Computed values

With LAK on r2SCAN geometries, we obtain for a Zn atom (bonded to 4 O; 3.15 Å from the defect) (the higher in coupling of 2 such) at interstitial H (charge +1; as a hydroxyl; nearest metals Ga at 2.4 Å, Zn at 2.4 Å, Zn at 2.6 Å, Zn at 2.9 Å and Zn at 3.2 Å) in amorphous InGaZnO4 cooled from the melt at 270 K/ps (remark: such values missed their lab check; a learned potential made the glass) a ⁶⁷Zn quadrupolar coupling constant C_Q of 18.3 MHz.